First-principles data

beta-tridymite silica, -0.8% [0001] uniaxial strain | PBEsol | unit-cell parameter a: 5.271 Å | lattice parameter c: 8.514 Å | mass density: 1.948 g cm⁻³ | mean nearest-neighbour distance: 1.607 Å | shortest bond length from O to its first coordination sphere: 1.604 Å | longest center-to-vertex distance in the O coordination polyhedron: 1.609 Å [experiment: unstrained SiO2 (high tridymite, P63/mmc): a = 5.03, c = 8.22 Å (high-temperature form), density 2.2 g/cm³ (given as specific gravity)]